RuBaN3 (Cmcm) by r2SCAN => reflectance (λ = 450 nm) 44 %, reflectance (λ = 550 nm) 51 %, reflectance (λ = 633 nm) 55 %, reflectance (λ = 650 nm) 55 %
InZn7Ca2 (P-4m2) by r2SCAN => reflectance (λ = 450 nm) 54 %, reflectance (λ = 550 nm) 69 %, reflectance (λ = 633 nm) 70 %, reflectance (λ = 650 nm) 72 %
Rh2NiLu3 (P4/mmm) by r2SCAN => reflectance (λ = 450 nm) 29 %, reflectance (λ = 550 nm) 47 %, reflectance (λ = 633 nm) 57 %, reflectance (λ = 650 nm) 58 %
GaRu3Ge2 (P4/mmm) by r2SCAN => reflectance (λ = 450 nm) 51 %, reflectance (λ = 550 nm) 45 %, reflectance (λ = 633 nm) 40 %, reflectance (λ = 650 nm) 39 %
C14 Laves phase Cr2Ti by r2SCAN => reflectance (λ = 450 nm) 59 %, reflectance (λ = 550 nm) 61 %, reflectance (λ = 633 nm) 62 %, reflectance (λ = 650 nm) 63 %
InLa3Te2 (Immm) by r2SCAN+rVV10 => reflectance (λ = 450 nm) 22 %, reflectance (λ = 550 nm) 35 %, reflectance (λ = 633 nm) 39 %, reflectance (λ = 650 nm) 40 %
Ga4Mg6Sr (P-6m2) by r2SCAN => reflectance (λ = 450 nm) 73 %, reflectance (λ = 550 nm) 69 %, reflectance (λ = 633 nm) 66 %, reflectance (λ = 650 nm) 66 %
InZn2V (P4/mmm) by r2SCAN => reflectance (λ = 450 nm) 49 %, reflectance (λ = 550 nm) 52 %, reflectance (λ = 633 nm) 52 %, reflectance (λ = 650 nm) 52 %
TiMn2 (P63/mmc) by r2SCAN => reflectance (λ = 450 nm) 53 %, reflectance (λ = 550 nm) 55 %, reflectance (λ = 633 nm) 57 %, reflectance (λ = 650 nm) 57 %
Bi2PtSr (Cmmm) by r2SCAN+rVV10 => reflectance (λ = 450 nm) 42 %, reflectance (λ = 550 nm) 47 %, reflectance (λ = 633 nm) 50 %, reflectance (λ = 650 nm) 50 %
Al3AgY2 (Fmmm) by r2SCAN => reflectance (λ = 450 nm) 42 %, reflectance (λ = 550 nm) 42 %, reflectance (λ = 633 nm) 49 %, reflectance (λ = 650 nm) 51 %
Pt2NiAl (Fm-3m) by r2SCAN => reflectance (λ = 450 nm) 49 %, reflectance (λ = 550 nm) 42 %, reflectance (λ = 633 nm) 42 %, reflectance (λ = 650 nm) 43 %
Rh3CaP2 (C2/m) by r2SCAN => reflectance (λ = 450 nm) 50 %, reflectance (λ = 550 nm) 52 %, reflectance (λ = 633 nm) 54 %, reflectance (λ = 650 nm) 55 %
W5Sb4 (I4/m) by r2SCAN => reflectance (λ = 450 nm) 43 %, reflectance (λ = 550 nm) 43 %, reflectance (λ = 633 nm) 46 %, reflectance (λ = 650 nm) 47 %
Rh3La2As (R-3m) by r2SCAN => reflectance (λ = 450 nm) 48 %, reflectance (λ = 550 nm) 53 %, reflectance (λ = 633 nm) 57 %, reflectance (λ = 650 nm) 58 %
Sr2Pd2Si (C2/c) by r2SCAN => reflectance (λ = 450 nm) 49 %, reflectance (λ = 550 nm) 56 %, reflectance (λ = 633 nm) 59 %, reflectance (λ = 650 nm) 59 %
Rh2GaAl (Fm-3m) by r2SCAN => reflectance (λ = 450 nm) 45 %, reflectance (λ = 550 nm) 41 %, reflectance (λ = 633 nm) 45 %, reflectance (λ = 650 nm) 46 %
Sc2ZrRu (Immm) by r2SCAN => reflectance (λ = 450 nm) 49 %, reflectance (λ = 550 nm) 51 %, reflectance (λ = 633 nm) 54 %, reflectance (λ = 650 nm) 53 %
AgRu5Sc6 (Immm) by r2SCAN => reflectance (λ = 450 nm) 39 %, reflectance (λ = 550 nm) 45 %, reflectance (λ = 633 nm) 47 %, reflectance (λ = 650 nm) 47 %
InZnY2 (Fm-3m) by r2SCAN => reflectance (λ = 450 nm) 56 %, reflectance (λ = 550 nm) 54 %, reflectance (λ = 633 nm) 55 %, reflectance (λ = 650 nm) 55 %
CoCr3V4 (Pmmm) by r2SCAN => reflectance (λ = 450 nm) 59 %, reflectance (λ = 550 nm) 56 %, reflectance (λ = 633 nm) 55 %, reflectance (λ = 650 nm) 54 %
Ir4NbY2Ge3 (P-4m2) by r2SCAN => reflectance (λ = 450 nm) 47 %, reflectance (λ = 550 nm) 43 %, reflectance (λ = 633 nm) 44 %, reflectance (λ = 650 nm) 45 %
RhZr4Ge (I422) by r2SCAN => reflectance (λ = 450 nm) 52 %, reflectance (λ = 550 nm) 55 %, reflectance (λ = 633 nm) 63 %, reflectance (λ = 650 nm) 63 %
IrNi2 (Cmcm) by r2SCAN => reflectance (λ = 450 nm) 67 %, reflectance (λ = 550 nm) 70 %, reflectance (λ = 633 nm) 72 %, reflectance (λ = 650 nm) 72 %
InAu2Te (P4/mmm) by r2SCAN => reflectance (λ = 450 nm) 76 %, reflectance (λ = 550 nm) 69 %, reflectance (λ = 633 nm) 67 %, reflectance (λ = 650 nm) 68 %
LaAu2Sn (P63/mmc) by r2SCAN => reflectance (λ = 450 nm) 46 %, reflectance (λ = 550 nm) 47 %, reflectance (λ = 633 nm) 50 %, reflectance (λ = 650 nm) 51 %
Ba3Ga2Al3 (Cmcm) by r2SCAN => reflectance (λ = 450 nm) 50 %, reflectance (λ = 550 nm) 48 %, reflectance (λ = 633 nm) 46 %, reflectance (λ = 650 nm) 45 %
La2Zn3In3 (Pmmm) by r2SCAN => reflectance (λ = 450 nm) 64 %, reflectance (λ = 550 nm) 71 %, reflectance (λ = 633 nm) 73 %, reflectance (λ = 650 nm) 74 %
KPbC2O6 (C2/c) by r2SCAN => reflectance (λ = 450 nm) 10 %, reflectance (λ = 550 nm) 11 %, reflectance (λ = 633 nm) 4 %, reflectance (λ = 650 nm) 4 %
HfN (hafnium nitride) (P63/mmc) by r2SCAN => reflectance (λ = 450 nm) 57 %, reflectance (λ = 550 nm) 67 %, reflectance (λ = 633 nm) 70 %, reflectance (λ = 650 nm) 69 %
Mn2Ac2BaO7 (I4/mmm) by r2SCAN+U => reflectance (λ = 450 nm) 9 %, reflectance (λ = 550 nm) 10 %, reflectance (λ = 633 nm) 12 %, reflectance (λ = 650 nm) 15 %
Al3ZnTa2 (P63/mmc) by r2SCAN => reflectance (λ = 450 nm) 50 %, reflectance (λ = 550 nm) 50 %, reflectance (λ = 633 nm) 53 %, reflectance (λ = 650 nm) 54 %